Calculated properties

When monoclinic Sn₂Ba₂Ge (C2/m) is calculated with r²SCAN, the germanium electric field gradient (Vzz) is -6.54 ×10²¹ V/m², the asymmetry parameter η of the Ge EFG tensor is 0.15, the Ge NQCC (absolute value) is 31.0 MHz and the Ge NQR frequency ν_NQR (highest line) is 5.16 MHz.
We ran HSE on C14H13N3O2S (P-1) and found that its calculated Eg is 3.35 eV.
When monoclinic Ce₂LaGe (P2₁/m) is calculated with r²SCAN, the lanthanum electric field gradient (Vzz) is 5.90 ×10²¹ V/m², the asymmetry parameter η of the La EFG tensor is 0.02, the La NQCC (absolute value) is 29.4 MHz, the La NQR frequency ν_NQR (highest line) is 6.30 MHz, the germanium electric field gradient (Vzz) is 1.68 ×10²¹ V/m² and the asymmetry parameter η of the Ge EFG tensor is 0.19.
When tetragonal GaNi₂YSi (P4/nmm) is calculated with r²SCAN, the reflectivity at 450 nm is 45 %, the reflectivity at 550 nm is 50 %, the reflectivity at 633 nm is 55 % and the reflectivity at 650 nm is 54 %.
We ran r2SCAN+rVV10 on orthorhombic PuMgCsS₃ (Cmcm) and found that its enthalpy of formation is -1.83 eV/atom.
When monoclinic PtRh₃Ni₂ (C2/m) is calculated with r²SCAN, the N(EF) with SOC is 1.18 per eV per atom and the spin-orbit-corrected cohesive energy E_coh is 5.01 eV/atom.
We ran r²SCAN on cubic AuPdLaCa (F4̄3m) and found that its C11 is 102 GPa, its C12 is 51.4 GPa and its C44 is 21.4 GPa.
We ran r²SCAN on Ni3Sn4 (R-3m) and found that its optical absorption per unit volume of a small spherical particle in water between 400 and 700 nm is 13 μm²/μm³ and its optical absorption per unit volume of a small spherical particle in water between 700 and 1350 nm is 5.4 μm²/μm³.